Computed values

## shorted FeCAP made of (001)-oriented Pca21 Hf0.5Zr0.5O2 and (111)-oriented, titanium-terminated TiC electrodes, 8 cation planes thick, ordered alloy, rock-salt TiC strained to fit the film, abrupt single-domain model, polarization counted from cubic fluorite, polarized from bottom to top, with one O moved from the film's outermost layer into the electrode at the top interface, one per 79 Å², neutral cell
r2SCAN+rVV10 results
remark: not checked against measurements; an electrode reconstructed; the defect may be spread over several sites; the film became distorted at an interface
shortest vacancy–Zr distance after geometry optimization: 1.98 Å
shortest vacancy–O distance after geometry optimization: 2.34 Å
shortest vacancy–Hf distance after geometry optimization: 2.24 Å
relaxed d_min(O–Ti) for the moved O: 2.05 Å
relaxed d_min(O–C) for the moved O: 2.99 Å

## shorted FeCAP made of (111)-oriented Pca21 ZrO2 and Ru(0001) electrodes, 6 cation planes thick, hcp Ru strained to fit the film, abrupt single-domain model, polarization counted from cubic fluorite, polarized from bottom to top, with one O vacancy just under cation plane 6 from the bottom (by its place in the cubic fluorite), on a site that is threefold in the bulk, one per 46 Å², neutral cell
r2SCAN+rVV10 results
remark: not checked against measurements
shortest vacancy–Zr distance after geometry optimization: 2.13 Å
shortest vacancy–O distance after geometry optimization: 2.24 Å